Simulation summary

With RPBE, we obtain for a Si dangling bond (backed by three Si, a centre of the Pb family) near the interface of SiO2/Si0.75Ge0.25(110) strained to Si (0.9 Å into the Si0.75Ge0.25 from interface 1, total charge 0, reaction: Si• + H2 → Si-H + H) (remark: one path at one site in one model; the released atom ends up bonded, not free; the products have a lower arrangement; the same calculation in HSE06 missed its lab check) an energy of the final state relative to the neutral dangling bond alone and H2 in the gas of 0.70 eV.
With HSE06, we obtain for a C dangling bond (backed by three Si) near the interface of SiO2 on the polar faces of 4H-SiC (model 4) (0.8 Å into the 4H-SiC from interface 2, the C face, (000-1), of 4H-SiC against SiO2, total charge 0, reaction: C• + H2 → C-H + H) (remark: one path at one site in one model; the products have a lower arrangement; this method missed its lab check) an energy of the final state relative to the neutral dangling bond alone and H2 in the gas of 0.54 eV.
With HISS, we obtain for an Si2=N• dangling bond near the Si3N4/polar GaN interfaces (1.8 Å into the amorphous Si3N4 from interface 2, the N face, (000-1), of GaN against Si3N4, total charge 0, reaction: among the atoms of N• + H2, a step that breaks N-H and N-H and forms N-H) (remark: one path at one site in one model; an end point may not be fully relaxed; the products have a lower arrangement; not checked against measurements) an energy of the final state relative to the neutral dangling bond alone and H2 in the gas of 0.02 eV.
Calculations on a Si dangling bond (backed by three Si, a model of the Pb1 centre) near the interface of Si(001)/SiO2 interface (0.6 Å into the Si from interface 2, total charge 0, reaction: Si• + H2 → Si-H + H) with HSE06 (remark: one path at one site in one model; the products have a lower arrangement; this method missed its lab check) yield an energy of the final state relative to the neutral dangling bond alone and H2 in the gas of 1.15 eV.
With HISS, we obtain for an N dangling bond (backed by two Ga and one Al) near the interface of Si3N4 on the polar faces of Al0.25Ga0.75N (1.0 Å into the Al0.25Ga0.75N from interface 2, the N face, (000-1), of Al0.25Ga0.75N against Si3N4, total charge 0, reaction: N• + H2 → N-H + H) (remark: one path at one site in one model; the dangling bond's spin starts on another atom; the bonds that change differ from those named; the released atom ends up bonded, not free; an end point may not be fully relaxed; the path dips below its end; not checked against measurements) an energy of the final state relative to the neutral dangling bond alone and H2 in the gas of 0.13 eV.
Calculations on a germanium dangling bond with three oxygen neighbors close to the interface of nitrided GeO2 with Ge(001) (5.1 Å into the amorphous GeO2 from interface 1, total charge 0, reaction: Ge• + H2 → Ge-H + H) with HISS (remark: one path at one site in one model; the end was held apart, and is no minimum; not checked against measurements) yield an energy of the final state relative to the neutral dangling bond alone and H2 in the gas of 0.91 eV.
With LC-ωPBE, we obtain for a twofold-coordinated N with a dangling bond (bonded to two Si) near the Si3N4/Si(001) interface (3.1 Å into the amorphous Si3N4 from interface 1, total charge 0, reaction: N• + H2 → N-H + H) (remark: one path at one site in one model; the products have a lower arrangement; not checked against measurements) an energy of the final state relative to the neutral dangling bond alone and H2 in the gas of -0.18 eV.
Calculations on a Ga dangling bond with two Sb and one O back-bond near the Al2O3/Ga-terminated GaSb(001) interface (0.2 Å into the GaSb from interface 1, the upper cation-terminated (001) face of GaSb against Al2O3, total charge 0, reaction: Ga• + H2 → Ga-H + H) with r2SCAN (remark: one path at one site in one model; the released atom ends up bonded, not free; the products have a lower arrangement; not checked against measurements) yield an energy of the final state relative to the neutral dangling bond alone and H2 in the gas of 0.66 eV.
With LC-ωPBE, we obtain for an As dangling bond, one As, one Ga and one In backbond, near the Al2O3/In0.5Ga0.5As(001) interface with As-terminated In0.5Ga0.5As (1.4 Å into the In0.5Ga0.5As from interface 2, the lower As-terminated (001) face of In0.5Ga0.5As against Al2O3, total charge 0, reaction: As• + H2 → As-H + H) (remark: one path at one site in one model; the dangling bond's spin starts on another atom; the released atom ends up bonded, not free; the end is hardly a minimum; not checked against measurements) an energy of the final state relative to the neutral dangling bond alone and H2 in the gas of 0.17 eV.
With RPBE, we obtain for the near-interface indium dangling bond (backed by two arsenic atoms and one oxygen atom) in a stack of HfO2 on indium-terminated InAs(001) (0.3 Å into the InAs from interface 1, the upper cation-terminated (001) face of InAs against HfO2, total charge 0, reaction: In• + H2 → In-H + H) (remark: one path at one site in one model; the released atom ends up bonded, not free; an end point may not be fully relaxed; the path dips below its end; not checked against measurements) an energy of the final state relative to the neutral dangling bond alone and H2 in the gas of 1.82 eV.